Calculated properties

Formula	Space group	Case	lab value	Functional	Remark	me* [m_0]
Hf2CN4	P-3m1	-	-	SCAN+rVV10	-	0.94
CdAl₄Sb₄Te	R3m, rhombohedral	-	-	GGA-PBEsol	-	0.15
BaHOBr	P63mc	on the lattice of SrHOBr	-	r²SCAN	-	0.82
P	R-3m, rhombohedral	-	P (black phosphorus, Cmce): electron mass = 0.33 m_e (single crystal, cyclotron mass, field perpendicular to ac plane, 10.4 meV, cyclotron resonance)	MN12-SX	-	0.45
Sn₆H₁₆O₄P₂	P-1, triclinic	(100) in-plane biaxial strain of +0.75%	-	r²SCAN+D3(BJ)	-	0.57
Al₆GaP₄As₃	R3m, rhombohedral	-	-	GGA-PBEsol	-	0.33
Pb2CdSnSe4	P3m1	-	-	optPBE-vdW	-	0.42
Tl3WO3F3	R3	at 8 GPa	-	TASK	doubtful	1.40
BaScAgSe₃	P2₁/m, monoclinic	(001) in-plane biaxial strain of -0.8%	-	r²SCAN	-	0.54
Cs₃KRb₂O₆	Imm2, orthorhombic	(001) in-plane biaxial strain of +2.4%	-	GGA-PBEsol	-	0.60
ZnPtF₆	R-3, rhombohedral	-	-	HSE	-	1.57
B2 SrSe	-	-	-	HSE	-	0.39
In₃Ga₂AlP₆	Pm, monoclinic	at 3 GPa	-	r²SCAN	-	0.32
SrAl₂ZrO₆	R32, rhombohedral	-	-	r²SCAN	-	1.42
Sc₃Al₂Ga₂N₇	R3m, rhombohedral	-	-	r²SCAN	-	0.50
Sr₂AsBr	R-3m, rhombohedral	-	-	BEEF-vdW	-	0.25